DFT results

| Formula | System | Theory | Remark | Size of the vacuum-level shift from one face to the other [eV] |
|---|---|---|---|---|
| free-standing Hf0.5Zr0.5O2 slab (parent phase: monoclinic P21/c, orientation: (-111), cation layers: 8) | hafnium planes alternating with zirconium planes, each surface having 4 oxygen atom(s) per 44 Å² cell replaced with 2 fluorine atoms apiece | PBEsol on r2SCAN+rVV10 geometries | not checked against measurements | 0.02 |